When LiSr8In14SbSe16S16 (Pm) is calculated with HSEsol, the net magnetic moment is 0.00 μB per atom. When monoclinic In17Li3N18 (Pm, #6) is calculated with DFT (r2SCAN), the net magnetic moment is 0.00 μB per atom. We ran DFT (r2SCAN) on tetragonal As2Mn6RuTa (P4mm, #99) (remark: the magnetic order is undecided) and found that its net magnetic moment is 0.05 μB per atom. We ran r2SCAN0 on rhombohedral Ca7F48LiTe8 (R3m, #160) (remark: the magnetic order is undecided) and found that its net magnetic moment is 0.02 μB per atom. When monoclinic CaCdO8W2 (C2/m, #12) is calculated with PBE0, the net magnetic moment is 0.00 μB per atom. When rhombohedral La3SbSe3 (R3c, #161) is calculated with DFT (r2SCAN), the net magnetic moment is 0.00 μB per atom. When cubic KSm63 (Fm-3m, #225) is calculated with DFT (r2SCAN) (remark: 4f moments left out), the net magnetic moment is 0.00 μB per atom. We ran r2SCAN+rVV10 on CsLa2CuTeSe3 (Cmcm) and found that its net magnetic moment is 0.00 μB per atom.